Computed values

Within r²SCAN+rVV10, Pca2₁ Hf₀.₇₅Zr₀.₂₅O₂ with 6.25% Ti on the cation sites (σ = 0, single SQS configuration, Hf₂₃Zr₇Ti₂O₆₄) (remark: not checked against measurements) is found to have a B_VRH of 209 GPa and an isotropic aggregate shear modulus, (GV + GR)/2 of 115 GPa.